Within rMS-RPBEl, a substitutional Nb impurity at the vanadium site (6-fold site) in V<sub>3</sub>Mo<sub>3</sub>B<sub>4</sub> (space group C2) (substitution level 1/9) (remark: doubtful: it includes the strain energy of another functional's geometry) is found to have a substitutional energy of 0.16 eV.

Within HSE06, a (110) slab of RbAgC<sub>2</sub> (space group P4/mmm) (film thickness 12.6 Å) is found to have a computed min. direct gap of 3.649 eV.

P substituting for S in In3Se2S (space group C2/m) (1 in 6) was studied in r2SCAN+D3(BJ) (remark: doubtful: the cells may differ in a second way, such as a distortion that only some of them made, so their differences needn't come from the stated change), where its substitutional energy equals 2.26 eV.

Within HSE06, a (110) slab of BaPtIn<sub>2</sub> (space group Cmcm) (film thickness 8.4 Å) is found to have a density of states N(E) averaged over approximately E<sub>F</sub> ± 0.2 eV of 0.393 states/eV per atom.

SrIr<sub>2</sub>As<sub>2</sub> (space group I4/mmm) was studied in BEEF-vdW, where its density of states N(E) averaged over approximately E<sub>F</sub> ± 0.4 eV equals 0.467 states/eV per atom.

A (100) slab of alpha-TiAu (film thickness 9.9 Å) was studied in PBEsol, where its specific surface energy equals 2.09 J m⁻².

Within HSE06, the (11-20) surface of AgCu4Al3 (space group P3m1) (4.1 Å film) is found to have a workfunction of 4.36 eV.

A (10-11) slab of Nb<sub>6</sub>Cr<sub>7</sub> (space group R-3m) (film thickness 12.5 Å) was studied in r2SCAN, where its computed electronic band gap equals 0.00 eV.

A substitutional Pd impurity at the Lu site in fergusonite lutetium orthotantalate (space group C2/c) (substitution level 1/4) was studied in PBEsol, where its total spin moment per cell equals 1 Bohr magnetons and its highest spin moment of any atom equals 0.497 Bohr magnetons.

Within r2SCAN, neutral N at an interstitial site in Pd<sub>5</sub>CuSn<sub>2</sub> (space group Pbam) (32-atom supercell) is found to have a maximum host-atom displacement Δr<sub>max</sub> of 0.324 Å.

Within N12, a (100) slab of SrMg<sub>2</sub>Ir<sub>2</sub> (space group I4/mmm) (film thickness 6.5 Å) is found to have a specific surface energy of 1.34 J m⁻².

A thin (100)-oriented layer of PdNi<sub>4</sub> (thickness ≈ 7 Å, indexed as {211} in the underlying cubic cell, Co substituted for the outermost Ni) was studied in N12, where its net spin moment equals 0.78 μ_B/atom.

The (11-20) surface of Ni2SnSb (space group P-6m2) (5.9 Å film) was studied in r2SCAN+rVV10, where its density of states N(E) averaged over approximately E<sub>F</sub> ± 0.2 eV equals 0.495 states/eV per atom.

A (100) slab of Cs<sub>2</sub>Rb<sub>2</sub>OAt<sub>2</sub> (space group I4/mmm) (film thickness 14.2 Å) was studied in HSE06, where its computed min. direct gap equals 1.714 eV.

Within PBEsol, a substitutional S impurity at the Br site in Cs<sub>2</sub>OsCl<sub>5</sub>Br (space group I4mm) (substitution level 1/4) is found to have a density of states N(E) averaged over approximately E<sub>F</sub> ± 0.4 eV of 0.454 states/eV per atom, a spin polarisation in the vicinity of the Fermi level of -59.61 %, a total spin moment per cell of 8.8 Bohr magnetons and a highest spin moment of any atom of 1.257 Bohr magnetons.

The (110) surface of TaNb4CN4 (space group I4mm) (4.4 Å film) was studied in r2SCAN, where its density of states N(E) averaged over approximately E<sub>F</sub> ± 0.2 eV equals 0.485 states/eV per atom.